First-principles data

r2SCAN+rVV10 shifted to the HSE06 gap predicts that LiLaIn2Cl6 (C2/m) has a refractive index for 589 nm light polarised parallel to the b-axis of 2.02, a refractive index n at 11° from [100] (λ = 589 nm) of 2.02 and a refractive index at 589 nm at 46° to the c axis of 2.05.
r2SCAN meta-GGA gives tetragonal ordered Hf0.5Zr0.5Ga3 (P4/mmm) an intraband plasma frequency of 7.57 eV, an rms electron group velocity at E_F of 9.99 ×10⁵ m/s, a resistivity–mean free path product (ρλ) of 9.24 ×10⁻¹⁶ Ω m², a smallest intraband plasma frequency of 7.51 eV, a maximum plasma energy ħω_p of 7.69 eV and a product of resistivity and electron mean free path along the most favourable axis of 8.97 ×10⁻¹⁶ Ω m².
r2SCAN meta-GGA gives monoclinic AgScZr2 (Cm) a principal component of the electric field gradient at the scandium site of -1.85 ×10²¹ V/m², a Sc quadrupolar asymmetry parameter η_Q of 0.14, an absolute value of eQV_zz/h at the scandium nucleus of 9.83 MHz, a highest NQR transition frequency for Sc of 2.10 MHz, a principal component of the electric field gradient at the silver site of -7.63 ×10²¹ V/m² and an Ag quadrupolar asymmetry parameter η_Q of 0.22.
r2SCAN meta-GGA gives Mg4RhPd2 (Cmmm) an unscreened intraband plasma energy of 4.98 eV, a smallest principal Drude plasma energy ħω_p of 4.67 eV, a quasi-static Q_LSPR (−ε_1/ε_2) at 633 nm of 0.80, a solar absorptance α_s (opaque) of 31 %, a T_vis of a 10 nm film of 34 % and a width of the hyperbolic region of 0.00 eV.